DFT results

4H-carborundum, carbon-site sulfur complexed with a nitrogen interstitial (S_{C}–N_{i}), 4H polytype, charge 0, spin 1/2, on the hexagonal site of C, about C1 symmetry, nucleus: C with 4 Si at 1.84 to 1.88 Å, 1.84 Å from the atom with the most spin / HSE06 hybrid DFT (remark: this charge is never the stable one) / principal ¹³C hyperfine value (smallest in size): 38.7 MHz / principal ¹³C hyperfine value (middle in size): 38.9 MHz / principal ¹³C hyperfine value (largest in size): 45.3 MHz / core-polarization part of the isotropic ¹³C hyperfine coupling: -0.50 MHz